Simulation summary

unpassivated GaN(10-10) surface, etch step CCl4(g) → CCl3 (on 2 Ga) + Cl (on 1 Ga), where the CCl3 is held only through its Cl, with no bond from its C to the surface (CCl4 breaking its C-Cl bond), 0.99 nm² supercell
functional: rev-vdW-DF2//r2SCAN+rVV10
remark: not checked against measurements; a structure isn't fully relaxed; the path was followed in a higher electronic state
E(TS) − E(adsorbed reactants): 0.39 eV
saddle-point energy relative to the separated-reactant asymptote: -0.33 eV
overall energy barrier (largest rise from any state to a later one): 0.39 eV